crystal  symmetry  system  method  remark  result
baddeleyite-type HfO2  -  B_i, charge +2, spin 1/2, about C1 symmetry, nucleus: O with 4 Hf at 2.11 to 2.26 Å, 3.01 Å from the atom with the most spin  r²SCAN on HSE06 geometries  this charge is never the stable one; in a test radical the isotropic part was over 25% off the all-electron value  isotropic part of the ¹⁷O hyperfine tensor -18.4 MHz; oxygen-17 anisotropic hyperfine constant b, defined by A∥ = a + 2b -6.95 MHz
alpha-quartz SiO2  -  C_O–Sn_Si pair, charge +1, spin 1/2, about C1 symmetry, nucleus: O with 1 C at 1.36 Å and 1 Si at 1.68 Å, 1.36 Å from the atom with the most spin  r²SCAN on HSE06 geometries  this charge is never the stable one; in a test radical the isotropic part was over 25% off the all-electron value  isotropic part of the ¹⁷O hyperfine tensor -19.2 MHz; oxygen-17 anisotropic hyperfine constant b, defined by A∥ = a + 2b -18.3 MHz
θ-Al2O3  C2/m  vacancy of Al, charge +1, spin 1, on the Al site with 4 O at a mean 1.77 Å, about C1 symmetry, nucleus: O with 1 O at 1.32 Å and 1 Al at 1.90 Å, 5.46 Å from the atom with the most spin  DD-PBE0 on HSE06 geometries  the state is in doubt  isotropic part of the ¹⁷O hyperfine tensor -21.2 MHz; oxygen-17 anisotropic hyperfine constant b, defined by A∥ = a + 2b -31.9 MHz; ¹⁷O quadrupolar coupling constant C_Q -14.8 MHz; net unpaired spin inside the atomic Voronoi polyhedron 0.346 electrons